Computed values

Crystal, Space group, Method, Remark, Result
ordered Sc0.75Al0.25N, C2/m, PBEsol on HSE06 bands+SOC, -, electron mobility at 300 K (mean over directions) 562.4 cm²/(V s); hole mobility at 300 K (mean over directions) 274.7 cm²/(V s)
CsI2, C2/m, PBEsol, -, lattice constant a 7.207 Å; lattice constant b 7.204 Å; lattice constant c 12.54 Å; density 4.118 g/cm³; mean distance to the nearest neighbour 3.296 Å; β of the conventional cell 106.6 °
Ca2PtO4, Imma, r²SCAN, -, lowest optical phonon at the zone centre (negative if imaginary) 123.1 cm⁻¹; mean lattice thermal conductivity at 300 K 13.59 W/(m K); mean lattice thermal conductivity at 300 K with a single isotope of each element 13.70 W/(m K)
ordered ZrS1.5Te0.5, Pm, rVV10, without LO-TO splitting, highest zone-center phonon frequency 302 cm⁻¹
K2CuI, Cmcm, SG4, without LO-TO splitting, highest zone-center phonon frequency 224 cm⁻¹
AuCuGa2Te2Se2, C2, PBEsol, -, formation energy -0.27 eV per atom
PrIrPt, Imma, PBEsol, -, net magnetic moment 0.68 μB per atom
Ag2BiAsO6, C2, SevenNet-0 (machine-learned potential), -, elastic Debye temperature 201.6 K